| Formula | Space group | System | Theory | Remark | Result |
|---|---|---|---|---|---|
| In4Al3P4As3 | Cm | selenium-for-arsenic substitution (site 2 of 3), site fraction 1/9 | SCAN+rVV10 | doubtful: it includes the strain energy of another functional's geometry | energy of substitution 0.4 eV |
| LiVTiSe4 | Cm | - | PBEsol | - | magnetization M 0.2 μB/atom |
| BaLa2Se3 | P-3m1 | neutral barium on the lanthanum site, simulation box of 24 atoms | LDA | - | density of states within about 0.4 eV of the Fermi energy 0.428 states/eV per atom |
| Ba3Zn2Ge4(001) surface | C2/m | d_slab = 8.9 Å | PBEsol | - | vacuum work function 3.4 eV |
| In5Ga3As8 | P3m1 | neutral arsenic on the gallium site, 32 atoms per supercell, pure elements as reference | HSE06 | doubtful: it includes the strain energy of another functional's geometry | formation energy E_f 2.1 eV |
| MnFe2ZnN | P4/mmm | - | HSE06 | - | theoretical energy band gap 0.0 eV |
| Zr3PtPd2Al3 | P31m | - | SG4 | - | density of states within about 0.4 eV of the Fermi energy 0.653 states/eV per atom |
| Bi6Te7S | Cm | - | N12 | doubtful: it includes the strain energy of another functional's geometry | formation energy per atom -0.2 eV/atom |
| YCuP(110) surface | I41md | d_slab = 4.1 Å | r²SCAN | - | surface energy σ 1.4 J/m2 |
| SmRu2Si2(100) surface | I4/mmm | d_slab = 4.2 Å | PBEsol | - | magnetization M 1.1 μB/atom |
| TiV5(100) surface | Cmmm | d_slab = 8.6 Å | HSE03 | - | density of states within about 0.2 eV of the Fermi energy 1.095 states/eV per atom |
| Ca4GeSe5 | I4 | tin-for-germanium substitution, site fraction 1/4 | r²SCAN | - | unit cell dimension a 9.360 Å; lattice constant c 5.930 Å; ⟨d⟩ from the doped site to its 6 NNs 3.012 Å; volume change per atom 0.819 % |
| La4Ag3Sn(100) surface | I4/mmm | d_slab = 10.8 Å | r²SCAN+SOC | - | theoretical energy band gap 0.0 eV |
| Nb3Au2 | I4/mmm | W substituting for Nb (next to 2 Au and 12 Nb), 3.7% W | HSE06 | - | density of states within about 0.4 eV of the Fermi energy 0.490 states/eV per atom |
| KVCl6 | F-43m | neutral K vacancy, 32-atom cell | r²SCAN+rVV10 | - | largest single-site spin moment (m_max) 0.050 Bohr magnetons |
| ScBi2S4Cl | C2/m | (010) surface, 5.9 Å film | HSE06 | - | mean nearest-neighbor separation 2.530 Å; film thickness t from the outermost nuclear positions 4.189 Å; separation of the closest pair of atoms 2.367 Å |
| SrRuIrSi2(100) surface | I-4m2 | d_slab = 10.4 Å | PBEsol | - | surface energy σ 2.0 J/m2 |
| MnCo2Pb | Fm-3m | - | WC | - | density of states within about 0.4 eV of the Fermi energy 0.510 states/eV per atom; spin polarisation near the Fermi level 34.64 %; largest single-site spin moment (m_max) 3.118 Bohr magnetons; E_MAE (easy axis > 0) 0.000 meV/atom; magnetocrystalline anisotropy constant K (K > 0 for an easy axis) 0.000 MJ/m³; μ_orb of the most magnetic element 0.037 Bohr magnetons |
| TiCoSi | C2/m | - | MACE-MPA-0 (machine-learned potential) | - | average volume per atom 14 A^3/atom |
| Sr3CaAl8 | R3m | - | PBEsol | - | density of states within about 0.4 eV of the Fermi energy 0.544 states/eV per atom |
| NbNiSn | P63/mmc | Zn substituting for Sn, 1 in 12 | SOGGA11 | - | energy of substitution 0.4 eV |
| LiAuP2(010) surface | C2/m | d_slab = 11.3 Å | r²SCAN | - | surface energy σ 0.8 J/m2 |
| HfZrN2 | Pmmn | (001) surface, 16.3 Å film | r²SCAN | - | mean nearest-neighbor separation 2.251 Å; film thickness t from the outermost nuclear positions 15.10 Å; separation of the closest pair of atoms 2.205 Å |
| K2BaBiH | P2/m | lanthanum-for-barium substitution, site fraction 1/6 | vdW-DF-cx | doubtful: it includes the strain energy of another functional's geometry | energy of substitution 1.2 eV |
| HfTiN2 | P63/mmc | neutral Hf vacancy, 32-atom cell | WC | - | density of states within about 0.4 eV of the Fermi energy 0.323 states/eV per atom |
| Ca2CuGe2(010) surface | C2/m | d_slab = 8.6 Å | r²SCAN | - | vacuum work function 3.3 eV |
| CsHIF7(010) surface | P-1 | d_slab = 15.5 Å | PBEsol | - | VBM depth below vacuum 8.3 eV |
| Li2TiN2(11-20) surface | P-3m1 | d_slab = 7.6 Å | HSE06 | - | theoretical min. direct gap 2.107 eV |
| Ta3NbIr5 | Imm2 | - | r²SCAN | - | formation energy per atom -0.6 eV/atom |
| MoBiO4(010) surface | Pnc2 | d_slab = 8.1 Å | r²SCAN | - | electron affinity 4.2 eV |
| chalcopyrite zinc silicon diphosphide | - | cobalt-for-zinc substitution, site fraction 1/8 | r²SCAN | - | energy of substitution 0.8 eV |
| YBiV2O8 | I-4m2 | - | PBEsol | - | formation energy per atom -2.6 eV/atom |